Calculated properties

PBEsol+DMFT run on (010) Mn2ZrWO8 surface [Cmmm, #65], 10.5 Å film (remark: not the ground state) finished: calculated band-gap energy = 1.39 eV
r2SCAN run on Zr3Ti2TaN6 [C2/m], (010) surface, 9.4 Å film finished: γ_surf = 2.55 J/m2
PBEsol run on orthorhombic GdVO3 (remark: not the ground state) finished: N(E) within ~0.4 eV of EF = 0.891 states/eV per atom, DOS spin polarization near EF = 6.93 %, G_Hill = 75.87 GPa, E_VRH = 201.7 GPa, highest spin magnetic moment among all atomic sites = 6.864 Bohr magnetons, Poisson's ratio (Hill) = 0.329
HSE06 run on V2MoIr [Fm-3m, #225], Ni_Ir, 1 in 8 (remark: doubtful) finished: substitution energy = -0.40 eV